Calculated properties

At the DD-RSH-CAM level, ordered Ga0.4Al0.6P0.6As0.4 [#44] shows a calculated minimum direct energy gap of 2.413 eV.
At the HSE06 hybrid DFT level, BeHg3S2Se2 [#42] (+1% biaxial strain in the (001) plane) (remark: without LO-TO splitting) shows a maximum zone-center phonon frequency (no LO-TO splitting) of 515 cm^-1.